1. RbNbS2 in P-6m2: hybrid DFT (HSE06) theoretical minimum direct band gap 1.40 eV
2. ScTiO₂(BO₃) in Cc: hybrid DFT (HSE06) enthalpy of formation -3.1 eV/atom
3. As₂O₂S in P2₁/c: r2SCAN+rVV10 magnetic moment per atom 0.0 μB per atom
4. YB in P6₃/mmc: r2SCAN+rVV10 (remark: the magnetic order is undecided) site magnetic moment (max.) 0.02 μB, magnetization 0.02 T, spin polarization ratio at the Fermi energy (absolute value) 9 %
5. ThOs2 in Fd-3m: DFT (r2SCAN) density 17.87 g/cc, energy above the convex hull of competing phases 9 meV per atom, cohesive energy Ec 7.64 eV/atom, N(EF) 0.77 per eV per atom
6. ZnO in P4/nmm: hybrid DFT (HSE06) theoretical minimum direct band gap 2.28 eV; vs experiment: ZnO (P63mc): band gap 3.2 eV (300 K)
7. Al₈C₅S₂ in P3̄m1: rev-vdW-DF2 mean atomic volume 14 Å³ per atom
8. Ba₁₀AgAuV₆O₂₄ in P3̄: r2SCAN+U enthalpy of formation -2.9 eV/atom
9. AlRhO₃ in R3̄: DFT (r2SCAN) density 6.14 g/cc, energy above the convex hull of competing phases 103 meV per atom, cohesive energy Ec 5.53 eV/atom
10. C49 HfSi2 in Cmcm, (010) surface: DFT (r2SCAN) E_surf 1.8 J/m²
11. Hf₆Fe₂₃ in Fm3̄m: r2SCAN, at 300 K with vibrations vibrationally corrected r²SCAN volume at 300 K 13.80 Å³ per atom
12. ordered In₀.₂Al₀.₈Sb(132) surface in I4̄: r2SCAN+rVV10 E_surf 0.7 J/m²
13. trirutile Al₂TeO₆(110) surface: DFT (r2SCAN) E_surf 1.6 J/m²
14. CaSi2Se2 in P-3m1, (01-11) surface: r2SCAN+rVV10 E_surf 0.7 J/m²
15. PdGeSe in P2₁3: hybrid DFT (HSE06) theoretical minimum direct band gap 0.65 eV
16. Cu₂Si in P6₃/mmc, start: PBEsol: G0W0 from PBEsol inelastic lifetime τ of 2 eV electrons from PBEsol-based G0W0 10.1 fs, electron λ_inel (2 eV, G₀W₀ on PBEsol) 9.6 nm, G0W0/PBEsol hot-hole lifetime at 2 eV 15.4 fs, hole IMFP at 2 eV from PBEsol-based G0W0 9.1 nm, electron λ_inel (5 eV, G₀W₀ on PBEsol) 2.7 nm
17. BaOsIrB₂ in I4̄m2: DFT (r2SCAN) G-modulus 50 GPa, elastic modulus (E) 129 GPa
18. InGa₂N₃ in Cc: r2SCANh magnetic moment per atom 0.0 μB per atom
19. BeAl2CSe2 in I-4m2, temperature: 300: Boltzmann equation in r2SCAN r2SCAN direction-averaged lattice thermal conductivity κL at 300 K 49.7 W m-1 K-1, lattice contribution to the thermal conductivity along the least conducting axis at 300 K, calculated by solving the BTE with the r²SCAN functional 32.33 W m-1 K-1, anisotropy factor κ_lat(max)/κ_lat(min) at T = 300 K from the BTE with the r2SCAN meta-GGA 1.81, ⟨Γ/ω⟩ (phonon BTE, r2SCAN, 300 K) 0.36 %, ratio of coherence conductivity κc to total lattice thermal conductivity κL at 300 K (BTE with the r2SCAN functional) 0.12 %
20. tricopper silicide in I4/mmm: DFT-PBEsol G-modulus 65 GPa, elastic modulus (E) 173 GPa
21. La₃Cu₃BiSb₃ in C2: DFT (r2SCAN) enthalpy of formation -0.9 eV/atom
22. zircon-type cerium(IV) silicate: hybrid DFT (HSE06) magnetic moment per atom 0.0 μB per atom
23. ordered Mg₀.₅Zn₀.₅O in Pna2₁: DFT (r2SCAN) K0 137 GPa
24. Ba₂Si₃O₆(TeO₃)₂(100) surface in P2₁3: DFT (r2SCAN) E_surf 0.6 J/m²